Be2NiN2 in P-3m1 / DFT (PBE) / ρ 4.42 g cm⁻³ / decomposition energy ΔE_d (compound minus competing phases) 220 meV atom⁻¹ / cohesive energy E_c 5.04 eV per atom / Fermi-level density of states 0.30 per eV per atom
LuGeCl7 in P-3 / a fit to the RPA's screening (on r2SCAN's bands) / range-separation parameter μ 1.20 Å⁻¹
LiAcSiO4 in Pbcn / hybrid DFT (HSE06) / formation enthalpy -3.06 eV per atom
WOs2 in I4/mmm / DFT (PBE) / magnetic moment per atom 0.00 μB/atom